DFT results

Task: estimate the transition-state theory on ωB97M-V//r2SCAN+rVV10 (no better than guessing on published processes) result for the initial uptake of HfCl4 after the inhibitor acetic acid (100 Pa; a layer with a one-molecule gap in each cell wherever it stays) on amorphous MoO₃ slab model of molybdenum native oxide with 4.1 OH/nm² compared to an amorphous SiO₂ slab with 4.1 OH/nm² (precursor pressure at the surface 10 Pa) (remark: r2SCAN+rVV10 missed its lab check on sticking probabilities; first steps on ideal surfaces, not a film's selectivity; one patch of a glass that a learned potential made; the slab has a lower form; this approach missed its lab check on selectivity; uptake on SiO2 may be too low; uptake on oxidised Mo is rough).
Answer: log10 of the uptake rate on oxidised Mo over that on SiO2 (150 °C) 0.0 and log10 of the uptake rate on oxidised Mo over that on SiO2 (250 °C) 0.1